DFT results

Ag2CuSn in #6 by r²SCAN (remark: doubtful: it includes the strain energy of another functional's geometry) → formation energy 0.1 eV per atom
CdMgSSe in P3m1 by PBE → formation energy -1.0 eV per atom
Bi5SbS6 in #156 by PBE+D3(BJ) → formation energy -0.4 eV per atom
Sr2TiSnO6 in #123 by PBEsol → formation energy -2.8 eV per atom
BaHfCr2O7 in Imma by r²SCAN → formation energy -2.6 eV per atom
Sb2POI in #129 by PBEsol → formation energy -0.5 eV per atom
ordered W0.5Mo0.5N in #156 by WC → formation energy -0.5 eV per atom
ordered GaTe0.5S0.5 in #166 by PBE → formation energy -0.3 eV per atom
ordered HfS1.75Se0.25 in #156 by PBE+D3(BJ) → formation energy -1.6 eV per atom
wurtzite GeC in #186 by PBE → formation energy 0.4 eV per atom
HfZr3O8 in I-42m by PBEsol (remark: doubtful: it includes the strain energy of another functional's geometry) → formation energy -3.6 eV per atom
orthorhombic perovskite SrZrO3 in #62 by MACE-MPA-0+D3(BJ) (machine-learned potential) → formation energy -3.5 eV per atom [expt.: formation enthalpy -1767.3 kJ/mol (298 K)]
In2S2Se in P-3m1 by PBE+D3(BJ) → formation energy -0.4 eV per atom
CrMoC2 in R-3m by PBE → formation energy 0.1 eV per atom
ordered Ga0.5In0.5YN2 in #123 by PBEsol → formation energy -0.8 eV per atom
ordered Ga0.6In0.4Sb in #44 by vdW-DF-C09 (remark: doubtful: it includes the strain energy of another functional's geometry) → formation energy -0.1 eV per atom